DFT results

compound & symmetry & system & functional & remark & result \\
\hline
nickel disilicide & Fm-3m & one H atom captured by the Si monovacancy, H coordinated by 1 Ni and 1 Si & r2SCAN & rough, from a coarse k-mesh & trace of the relaxation volume tensor -6.7 Å³ \\
wurtzite aluminium nitride & P63mc & defect pair of substitutional yttrium on the aluminum site and a missing nitrogen atom, most stable geometry for each charge state & r2SCAN & not checked against measurements & relaxation volume in charge state +1 with the Fermi level at the valence band maximum 9.4 Å³; defect relaxation volume in charge state +1 at EF = E_CBM 16.2 Å³; rate of change of the formation energy with equibiaxial tensile strain in (001), charge +1, Fermi level at the top of the valence band -138 meV/%; strain sensitivity of the defect formation energy under [100] uniaxial tensile stress, signed minimum over orientations (q = +1, Fermi level at VBM) -65 meV/%; max ∂E_form/∂ε for [100] uniaxial stress, tension positive, maximum taken over orientations, charge state q = +1, εF = VBM -18 meV/% \\
rock salt zirconium(III) nitride & - & substitutional niobium on the zirconium site & PBEsol & not checked against measurements & trace of the relaxation volume tensor -2.7 Å³; slope of the defect formation energy versus biaxial strain in the (001) plane (tensile positive) 74 meV/%; slope of defect formation energy vs. axial tensile strain, uniaxial stress in the [100] direction 31 meV/% \\
sphalerite zinc telluride & - & substitutional copper on the zinc site, most stable geometry for each charge state & r2SCAN & not checked against measurements & relaxation volume in charge state -1 with the Fermi level at the valence band maximum -8.9 Å³; defect relaxation volume in charge state -1 at EF = E_CBM -25.1 Å³; rate of change of the formation energy with equibiaxial tensile strain in (001), charge -1, Fermi level at the top of the valence band 25 meV/%; formation energy change per unit tensile strain under [110] uniaxial stress, q = -1, EF at the valence band maximum 13 meV/% \\
4H-carborundum & - & defect pair of substitutional arsenic on the silicon site and silicon on the carbon site, most stable geometry for each charge state & r2SCAN & not checked against measurements & relaxation volume in charge state -1 with the Fermi level at the valence band maximum 20.8 Å³; defect relaxation volume in charge state -1 at EF = E_CBM 20.4 Å³; rate of change of the formation energy with equibiaxial tensile strain in (001), charge -1, Fermi level at the top of the valence band -429 meV/%; strain sensitivity of the defect formation energy under [100] uniaxial tensile stress, signed minimum over orientations (q = -1, Fermi level at VBM) -248 meV/%; max ∂E_form/∂ε for [100] uniaxial stress, tension positive, maximum taken over orientations, charge state q = -1, εF = VBM -133 meV/% \\
monoclinic hafnium(IV) oxide & P21/c & defect pair of substitutional barium on the hafnium site and a missing oxygen atom, most stable geometry for each charge state & HSE06 & not checked against measurements & relaxation volume in charge state -1 with the Fermi level at the valence band maximum 11.0 Å³; defect relaxation volume in charge state -1 at EF = E_CBM 10.9 Å³ \\
diamond-cubic germanium & - & substitutional selenium impurity, most stable geometry for each charge state & r2SCAN & - & relaxation volume in charge state +2 with the Fermi level at the valence band maximum 10.6 Å³; defect relaxation volume in charge state +2 at EF = E_CBM 25.5 Å³; rate of change of the formation energy with equibiaxial tensile strain in (001), charge +2, Fermi level at the top of the valence band -62 meV/%; formation energy change per unit tensile strain under [110] uniaxial stress, q = +2, EF at the valence band maximum -30 meV/% \\
low quartz (silicon(IV) oxide) & - & defect pair of substitutional germanium on the silicon site and hydrogen at an interstitial site, most stable geometry for each charge state & HSE06 & not checked against measurements & relaxation volume in charge state -1 with the Fermi level at the valence band maximum 37.4 Å³; defect relaxation volume in charge state -1 at EF = E_CBM 20.6 Å³; rate of change of the formation energy with equibiaxial tensile strain in (001), charge -1, Fermi level at the top of the valence band -162 meV/%; strain sensitivity of the defect formation energy under [100] uniaxial tensile stress, signed minimum over orientations (q = -1, Fermi level at VBM) -99 meV/%; max ∂E_form/∂ε for [100] uniaxial stress, tension positive, maximum taken over orientations, charge state q = -1, εF = VBM -39 meV/% \\
gold dialuminide & Fm-3m & diffusion of interstitial helium, kick-out of Al by He, highest saddle point for 3D diffusion, He coordinated by 1 Al and 1 Au, host Al atoms displaced from their lattice sites & r2SCAN & rough, from a coarse k-mesh & trace of the relaxation volume tensor 11.4 Å³ \\
diamond cubic elemental silicon & Fd-3m & defect pair of a substitutional bismuth impurity and a substitutional platinum impurity, most stable geometry for each charge state & DD-r²SCAN & the spin is unsure & relaxation volume in charge state +1 with the Fermi level at the valence band maximum 14.2 Å³; defect relaxation volume in charge state +1 at EF = E_CBM 11.5 Å³; rate of change of the formation energy with equibiaxial tensile strain in (001), charge +1, Fermi level at the top of the valence band -111 meV/%; strain sensitivity of the defect formation energy under [110] uniaxial tensile stress, signed minimum over orientations (q = +1, Fermi level at VBM) -113 meV/%; max ∂E_form/∂ε for [110] uniaxial stress, tension positive, maximum taken over orientations, charge state q = +1, εF = VBM 9 meV/% \\
zinc blende gallium monoarsenide & - & defect pair of substitutional hafnium on the gallium site and a missing gallium atom, in the most stable geometry along its diffusion pathway & HSE06 & a rival form or path lies close; the same calculation in r2SCAN missed its lab check & relaxation volume in charge state -2 with the Fermi level at the valence band maximum -3.6 Å³; defect relaxation volume in charge state -2 at EF = E_CBM -41.1 Å³ \\
β-trisilicon tetranitride & P63/m & substitutional iron on the silicon site, most stable geometry for each charge state & DD-r²SCAN & the spin is unsure; not checked against measurements & V_rel (q = 0) 7.8 Å³ \\
bixbyite diindium trioxide & Ia-3 & defect pair of substitutional germanium on the indium site and substitutional nitrogen on the oxygen site, most stable geometry for each charge state & r2SCAN & not checked against measurements & relaxation volume in charge state +3 with the Fermi level at the valence band maximum 4.5 Å³; defect relaxation volume in charge state +3 at EF = E_CBM 20.7 Å³ \\
RuAl & Pm-3m & V on Ru's site at the antiphase boundary on (110), with a shift of 1/2[1-11], after sliding sideways from the ideal structure & r2SCAN & - & relaxation volume Ω_rel in the bulk-like region distant from the fault 3.0 Å³ \\
zinc blende ZnS & - & defect pair of substitutional aluminum on the zinc site and substitutional aluminum on the zinc site, most stable geometry for each charge state & HSE06 & not checked against measurements & V_rel (q = 0) 0.8 Å³; min. slope of formation energy vs. (001) biaxial tensile strain across orientational variants of the defect, charge 0 -15 meV/%; (dE_f/dε_∥)_max over orientations, (001) biaxial strain, tension positive, q = 0 21 meV/%; dE_f/dε for uniaxial stress ∥ [110] (ε > 0 in tension, q = 0, min. over orientations) -17 meV/%; strain sensitivity of the defect formation energy under [110] uniaxial tensile stress, signed maximum over orientations (q = 0) 22 meV/% \\
β-gallium sesquioxide & - & defect pair of substitutional beryllium on the gallium site and substitutional magnesium on the gallium site, most stable geometry for each charge state & HSE06 & not checked against measurements & relaxation volume in charge state -1 with the Fermi level at the valence band maximum -3.0 Å³; defect relaxation volume in charge state -1 at EF = E_CBM -10.4 Å³ \\